Q: What does r2SCAN give for ScMnFe (Imma)?
A: The magnitude of e²qQ/h at the Mn site is 23.5 MHz, the highest nuclear quadrupole resonance frequency of manganese is 6.99 MHz, the EFG tensor eigenvalue V_zz for Fe is -2.75 ×10²¹ V/m² and the (V_xx − V_yy)/V_zz at the Fe site is 0.36.

Task: estimate the r²SCAN+U result for Ge₂VO₆ (C2/c).
Answer: magnitude of e²qQ/h at the V site 9.86 MHz and highest nuclear quadrupole resonance frequency of vanadium 2.06 MHz

Task: estimate the r²SCAN+rVV10 result for C₁₆H₂₁NOTi (P1̄).
Answer: magnitude of e²qQ/h at the Ti site 41.0 MHz, highest nuclear quadrupole resonance frequency of titanium 8.70 MHz, EFG tensor eigenvalue V_zz for O -16.4 ×10²¹ V/m², (V_xx − V_yy)/V_zz at the O site 0.95, magnitude of e²qQ/h at the O site 10.1 MHz and highest nuclear quadrupole resonance frequency of oxygen 2.70 MHz

Task: estimate the r²SCAN+rVV10 result for Ba₂AlBi₂ (Ibam).
Answer: magnitude of e²qQ/h at the Al site 0.478 MHz, highest nuclear quadrupole resonance frequency of aluminum 0.132 MHz, EFG tensor eigenvalue V_zz for Bi -38.8 ×10²¹ V/m², (V_xx − V_yy)/V_zz at the Bi site 0.53, magnitude of e²qQ/h at the Bi site 396 MHz and highest nuclear quadrupole resonance frequency of bismuth 64.4 MHz

Q: What does r2SCAN give for Mo₄MnSiB₂ (I4/mcm)?
A: The magnitude of e²qQ/h at the Mn site is 7.36 MHz, the highest nuclear quadrupole resonance frequency of manganese is 1.99 MHz, the EFG tensor eigenvalue V_zz for Si is 1.77 ×10²¹ V/m², the (V_xx − V_yy)/V_zz at the Si site is 0.03, the EFG tensor eigenvalue V_zz for B is 0.47 ×10²¹ V/m² and the (V_xx − V_yy)/V_zz at the B site is 0.94.

Q: What does r²SCAN+rVV10 give for Ba₃GeO (Pnma)?
A: The magnitude of e²qQ/h at the O site is 0.136 MHz and the highest nuclear quadrupole resonance frequency of oxygen is 0.036 MHz.

Q: What does r2SCAN give for LaCuAgSi₂ (I4̄m2)?
A: The magnitude of e²qQ/h at the Cu site is 7.09 MHz, the highest nuclear quadrupole resonance frequency of copper is 3.55 MHz, the EFG tensor eigenvalue V_zz for Ag is -3.78 ×10²¹ V/m², the (V_xx − V_yy)/V_zz at the Ag site is 0.00, the EFG tensor eigenvalue V_zz for Si is 1.59 ×10²¹ V/m² and the (V_xx − V_yy)/V_zz at the Si site is 0.00.

Q: What does r2SCAN give for Zr₁₀GeSb₆ (P3̄1m)?
A: The magnitude of e²qQ/h at the Sb site is 110 MHz and the highest nuclear quadrupole resonance frequency of antimony is 30.0 MHz.

Q: What does r2SCAN give for Sc₂Hf₂BiSb (I4mm)?
A: The magnitude of e²qQ/h at the Bi site is 56.5 MHz, the highest nuclear quadrupole resonance frequency of bismuth is 9.42 MHz, the EFG tensor eigenvalue V_zz for Sb is -1.32 ×10²¹ V/m², the (V_xx − V_yy)/V_zz at the Sb site is 0.00, the magnitude of e²qQ/h at the Sb site is 17.4 MHz and the highest nuclear quadrupole resonance frequency of antimony is 5.21 MHz.

Task: estimate the r²SCAN+rVV10 result for Ba₄BiAsO (I4mm).
Answer: magnitude of e²qQ/h at the As site 24.4 MHz, highest nuclear quadrupole resonance frequency of arsenic 12.2 MHz, EFG tensor eigenvalue V_zz for O 2.15 ×10²¹ V/m², (V_xx − V_yy)/V_zz at the O site 0.00, magnitude of e²qQ/h at the O site 1.33 MHz and highest nuclear quadrupole resonance frequency of oxygen 0.399 MHz

Q: What does r²SCAN+rVV10 give for MoO(AsF6)F3 (P21/c)?
A: The magnitude of e²qQ/h at the As site is 117 MHz, the highest nuclear quadrupole resonance frequency of arsenic is 58.4 MHz, the EFG tensor eigenvalue V_zz for O is 4.02 ×10²¹ V/m², the (V_xx − V_yy)/V_zz at the O site is 0.81, the magnitude of e²qQ/h at the O site is 2.49 MHz and the highest nuclear quadrupole resonance frequency of oxygen is 0.678 MHz.

Task: estimate the r2SCAN result for LaAu₄Ge₂ (P4₂/mnm).
Answer: magnitude of e²qQ/h at the Ge site 40.1 MHz and highest nuclear quadrupole resonance frequency of germanium 6.63 MHz